[ωB97M-V//r2SCAN+rVV10] OH-terminated amorphous SiO₂ (4.1 OH nm⁻²), butylphosphonic acid adsorbed, 1.45 nm² of surface per supercell (remark: not checked against measurements; one patch of a glass that a learned potential made; the slab has a lower form): adsorption energy for molecular (undissociated) adsorption, negative if favourable = -1.57 eV